Simulation summary

Sr2NF in R-3m by SevenNet-0 (machine-learned potential) → formation energy -1.9 eV per atom
YSc2Ga2N5 in Immm by PBEsol → computed smallest direct gap 0.938 eV